First-principles data

Q: What does LDA give for AuAl in P4/mmm (on the lattice of AuIn)?
A: The near-Fermi-level density of states (DOS, window half-width ≈ 0.2 eV) is 0.309 states/eV per atom and the average Fermi velocity is 11.57 10⁵ m/s.

Task: estimate the PBE+D3(BJ) result for GaSb₃Te₆ in Cm, #8.
Answer: ΔH_f -0.13 eV/atom

Task: estimate the PBEsol result for CdCuV₂O₇ in C2, #5 (remark: doubtful: the run may have ended in a false, metastable or unconverged electronic or spin state).
Answer: magnetic moment per atom 0.00 μB/atom

Q: What does LDA give for C54-titanium disilicide (+2% (001) biaxial strain) (remark: doubtful)?
A: The elastic strain energy is 10.78 meV per atom.

Task: estimate the PBEsol result for Mg3PAs in Pmm2 (-1.5% biaxial strain in the (010) plane).
Answer: elastic strain energy 3.507 meV per atom and ⟨σ_∥⟩ (tension positive) -1.671 GPa

Task: estimate the r²SCAN result for hexagonal cadmium selenide (remark: without LO-TO splitting).
Answer: highest-frequency Γ mode without LO–TO splitting 185 1/cm

Q: What does PET-OMat-S (machine-learned potential) give for ScYN₂ in P4/mmm, #123?
A: The bulk modulus is 170 GPa.

Task: estimate the PET-OMat-S (machine-learned potential) result for Pt5B4 in P63/mmc (remark: without LO-TO splitting).
Answer: highest-frequency Γ mode without LO–TO splitting 411 1/cm

Task: estimate the PET-OMAD-S+D3(BJ) (machine-learned potential) result for Al₃B₃N₄As₂ in P3m1, #156 (at a pressure of 3 GPa).
Answer: volume per atom 10.8 Å3/atom

Q: What does PBEsol give for antifluorite rubidium sulfide in Fm3̄m, #225 (-3% (001) biaxial strain)?
A: The lowest zone-center optical phonon frequency (negative if imaginary) is 87.96 1/cm.

Task: estimate the PBE+D3(BJ) result for Sn₂S₃Se in P2/m, #10.
Answer: ΔH_f -0.50 eV/atom

Task: estimate the PBE+D3(BJ) result for α-tin monoxide (+3.6% (001) biaxial strain) (remark: doubtful).
Answer: ε_⊥ (normal to the (001) plane) -2.747 %